single water molecule incorporated molecularly or as two hydroxyl groups in amorphous InGaZnO₄ with a low density of 5.53 g cm⁻³, at a site beside a void where it rests at charge 0 as two hydroxyls, with O bonded to Ga at 1.87 Å, Zn at 1.94 Å, and O bonded to Zn at 2.02 Å, Zn at 2.02 Å, In at 2.42 Å by r2SCAN (remark: a learned potential made the glass; not checked against measurements, and a related check on crystals missed; one site in one model) -> energy of two hydroxyls relative to the intact molecule -0.19 eV